Simulation summary

[DFT-r2SCAN] Pd8Bi3P (space group #8): ρ = 11.57 g/cm^3, mean nearest-neighbor separation = 2.580 Å, unit cell dimension a = 17.45 Å, b = 3.550 Å, c = 6.992 Å, β angle of the conventional unit cell = 90.72 degrees
[r2SCAN+rVV10] chalcopyrite copper gallium telluride, chromium incorporated on the gallium sublattice, 1 in 10: net spin magnetization integrated over the cell = 3.003 μB, maximum local spin moment = 3.660 μB
[mBEEF] Ti2MoAl, (110)-oriented film, about 14 Å thick: electron work function = 4.57 eV
[rVV10] InGaSe2 (space group #187), neutral indium vacancy defect (next to 1 In and 3 Se), 48-atom cell (remark: doubtful): net spin magnetization integrated over the cell = 0.333 μB, maximum local spin moment = 0.023 μB
[DFT-HSE06] AlGa3Se4TeS (space group Pm): volume per atom = 28.5 Å3/atom
[DFT (LDA)] Ni5SbGe2S8 (space group #111), middle pair (remark: doubtful: it includes the strain energy of another functional's geometry): pair binding energy (negative = bound) = -0.091 eV
[r2SCAN+rVV10] ZrNb2Te6 (space group C2/m), sheet, 2 layers (remark: doubtful: the cells may differ in a second way, such as a distortion that only some of them made, so their differences needn't come from the stated change): density of states within about 0.2 eV of the Fermi energy = 0.651 states/eV per atom
[DFT-PBEsol] Sr6ZnIn (space group #12), neutral antisite strontium on the indium sublattice, 32-atom cell (remark: doubtful: the average over energy may be far from the value at the Fermi level itself, and can even change the other way): density of states within about 0.4 eV of the Fermi energy = 1.033 states/eV per atom